Ga3AlSb4 (P-43m)
functional: r2SCAN+rVV10
bulk modulus: 56 GPa

Lu₃YO₆ (Ia3̄)
functional: r2SCAN
bulk modulus: 161 GPa

AgAu3Si4P4 (P63mc)
functional: r2SCAN
bulk modulus: 83 GPa

Li₆SnGeSb₆Te₁₄ (R3)
functional: r2SCAN
bulk modulus: 26 GPa

ZrNb2SbTe6 (I4/mmm)
functional: r2SCAN+rVV10
bulk modulus: 94 GPa

Pd₄ZnAl₃ (P4/mmm)
functional: r2SCAN
bulk modulus: 167 GPa

Ti₆Nb₂CN₇ (R3̄m)
functional: r2SCAN
bulk modulus: 297 GPa

Sr₂Th₅V₈O₃₂ (P4̄)
functional: r2SCAN
bulk modulus: 126 GPa

antiperovskite Ca₃BiN (Pm3̄m)
functional: r2SCAN
bulk modulus: 59 GPa

Hf2GeSiTe2 (Pccm)
functional: r2SCAN
bulk modulus: 41 GPa

NaSr₂LuSi₂O₈ (P2₁/c)
functional: r2SCAN
bulk modulus: 94 GPa

NbAu₄ (I4/m)
functional: r2SCAN
bulk modulus: 168 GPa

ZrNb₃O (P4/nmm)
functional: r2SCAN
bulk modulus: 188 GPa

Cu3Au3Nb2Se8 (P222)
functional: r2SCAN
bulk modulus: 36 GPa

W2MoAl2Si4 (C222)
functional: r2SCAN
bulk modulus: 208 GPa

YCuO₃ (Cmme)
functional: r2SCAN+U
bulk modulus: 140 GPa

BeZn₃Al₄Sb₄Te₄ (R3m)
functional: r2SCAN+rVV10
bulk modulus: 54 GPa

ZrTa2B6 (P6/mmm)
functional: r2SCAN
bulk modulus: 289 GPa

Ti4CP3 (P63/mmc)
functional: PBEsol
bulk modulus: 167 GPa

VO₂F (Pnma)
functional: r2SCAN+rVV10
bulk modulus: 38 GPa

Cu₂AuGa₈ (P4/mmm)
functional: r2SCAN
bulk modulus: 83 GPa

Ag₂CdGeS₄ (I4̄2m)
functional: r2SCAN
bulk modulus: 62 GPa

InZrSe₃ (P3̄m1)
functional: r2SCAN+rVV10
bulk modulus: 31 GPa

Pt3WO6 (R-3)
functional: r2SCAN
bulk modulus: 233 GPa

ScNb₃O₆ (R32)
functional: r2SCAN
bulk modulus: 176 GPa

LiAl₂C₂ (P3̄m1)
functional: PBEsol
bulk modulus: 92 GPa

K₄CuIn₅Se₁₀ (Cc)
functional: r2SCAN+rVV10
bulk modulus: 23 GPa

CdIn4P4Se (R3m)
functional: r2SCAN+rVV10
bulk modulus: 67 GPa

SiClF3 (R3m)
functional: r2SCAN+rVV10
bulk modulus: 9 GPa

Nb₅Be₂Si (I4/mcm)
functional: PBEsol
bulk modulus: 187 GPa

Sr₃NiO₄ (I4/mmm)
functional: r2SCAN+rVV10
bulk modulus: 108 GPa

Cd3Zn2TeSe4 (Imm2)
functional: r2SCAN+rVV10
bulk modulus: 55 GPa